We ran r2SCAN+rVV10 on Ta5Mo5S2 (#71) and found that its depth of the highest occupied state below the vacuum level in an isolated layer is 5.59 eV, its vacuum-level shift from one side of a freestanding layer to the other is 0.00 eV, its calculated bandgap difference ΔEg (isolated layer minus bulk crystal) is 0.00 eV and its isolated-layer net areal moment density m/A is 0 μB per nm².
We ran DFT-r2SCAN on Sr2TiSiO6 (#225) and found that its modulus of rigidity is 141 GPa and its Young's modulus (Y) is 344 GPa.